DFT results

crystal, case, functional, remark, result
a 4-layer stack of GaS in AbbA BaaB AbbA BaaB stacking, "sites lettered from the bottom, anions in capitals", DFT-LDA, not checked against measurements, "V_2 − V_1 (mean electrostatic potential at each layer's atoms, layers numbered from the bottom) 6.2 mV; V_3 − V_2 (mean electrostatic potential at each layer's atoms, layers numbered from the bottom) 0.0 mV; V_4 − V_3 (mean electrostatic potential at each layer's atoms, layers numbered from the bottom) -6.2 mV"
AbbA/CaaC/BccB/CbbC-stacked 4-layer GaSe, "stacking listed bottom to top, anions in uppercase", DFT-LDA, not checked against measurements, "V_2 − V_1 (mean electrostatic potential at each layer's atoms, layers numbered from the bottom) 41.2 mV; V_3 − V_2 (mean electrostatic potential at each layer's atoms, layers numbered from the bottom) 31.0 mV; V_4 − V_3 (mean electrostatic potential at each layer's atoms, layers numbered from the bottom) -11.5 mV"
a 5-layer stack of MoSe2 in AbA BcB CaC AbA CaC stacking, "sites lettered from the bottom, anions in capitals", rev-vdW-DF2, not checked against measurements, "V_2 − V_1 (mean electrostatic potential at each layer's atoms, layers numbered from the bottom) -43.4 mV; V_3 − V_2 (mean electrostatic potential at each layer's atoms, layers numbered from the bottom) -54.7 mV; V_4 − V_3 (mean electrostatic potential at each layer's atoms, layers numbered from the bottom) -52.0 mV; V_5 − V_4 (mean electrostatic potential at each layer's atoms, layers numbered from the bottom) 40.6 mV"
6-layer WS2 stacked AbA BcB AbA CaC AbA BcB from bottom to top, "stacking listed bottom to top, anions in uppercase", rev-vdW-DF2 with spin-orbit coupling, not checked against measurements, "V_2 − V_1 (mean electrostatic potential at each layer's atoms, layers numbered from the bottom) -50.6 mV; V_3 − V_2 (mean electrostatic potential at each layer's atoms, layers numbered from the bottom) 59.7 mV; V_4 − V_3 (mean electrostatic potential at each layer's atoms, layers numbered from the bottom) 60.2 mV; V_5 − V_4 (mean electrostatic potential at each layer's atoms, layers numbered from the bottom) -60.3 mV; V_6 − V_5 (mean electrostatic potential at each layer's atoms, layers numbered from the bottom) -68.4 mV"